DFT results

a-InGaZnO₄ cooled at a rate of 270 × 10¹² K/s, Ga atom (bonded to 4 O; 3.80 Å from the defect) at an O vacancy holding two H (charge +2; as one H on metal and a hydroxyl; the missing O was bonded to 2 In, 1 Ga and 1 Zn; nearest metals Ga at 1.7 Å, Zn at 2.2 Å, In at 2.3 Å, In at 2.3 Å and In at 3.7 Å) | DFT (r2SCAN) (remark: such values missed their lab check; a learned potential made the glass) | quadrupole coupling C_Q of ⁷¹Ga -12.7 MHz | field-gradient asymmetry η 0.89
amorphous ternary oxide containing gallium and zinc in a mole ratio of 1 to 1, Ga atom (with a share of the trapped electrons; neighbours O at 1.83, 1.90 and 1.95 Å; nearest metal Ga at 2.38 Å; 2.29 Å from the defect) at an O vacancy holding one H (charge -1; as H on metal; the missing O was bonded to 3 Ga; nearest metals Ga at 1.8 Å, Ga at 1.9 Å, Ga at 2.3 Å, Zn at 3.1 Å and Zn at 3.2 Å) | HSE06 on r2SCAN geometries (remark: such values missed their lab check; a learned potential made the glass; metals trap two of the electrons, and in HSE06 such forms are almost never as stable as charge +1) | quadrupole coupling C_Q of ⁷¹Ga 29.9 MHz | field-gradient asymmetry η 0.45
Ga₂O₃ in the amorphous state, Ga atom (neighbours O at 1.83, 1.83, 1.87 and 1.88 Å; nearest metal Ga at 2.91 Å; 2.17 Å from the defect) at an O vacancy (charge +2; the missing O was bonded to 4 Ga; nearest metals Ga at 2.1 Å, Ga at 2.2 Å, Ga at 2.3 Å, Ga at 2.4 Å and Ga at 3.3 Å) | HSE06 on r2SCAN geometries (remark: such values missed their lab check; a learned potential made the glass) | quadrupole coupling C_Q of ⁷¹Ga 29.9 MHz | field-gradient asymmetry η 0.69
amorphous ternary oxide containing gallium and zinc in a mole ratio of 2 to 1, Ga atom (bonded to 4 O; 3.70 Å from the defect) at an O vacancy (charge +2; the missing O was bonded to 1 Ga and 2 Zn; nearest metals Ga at 1.9 Å, Zn at 2.9 Å, Ga at 2.9 Å, Zn at 3.0 Å and Zn at 3.1 Å) | DFT (r2SCAN) (remark: such values missed their lab check; a learned potential made the glass) | quadrupole coupling C_Q of ⁷¹Ga 19.6 MHz | field-gradient asymmetry η 0.19